First-principles data

bare (110)-oriented tantalum surface, surface Ta atom (bonded to 10 Ta, and to Cl of the adsorbate; level with the adsorbate-free surface's top heavy atom; one of 4 alike) beside intact adsorbed MoCl5, coverage = 0.81/nm2; r²SCAN on r²SCAN+rVV10 geometries (remark: at best metastable, as a reacted form is lower); Q$_{Bader}$ of Ta (ground state) 0.02 e; Bader charge on core-ionised Ta, counting the hole's positive charge -0.66 e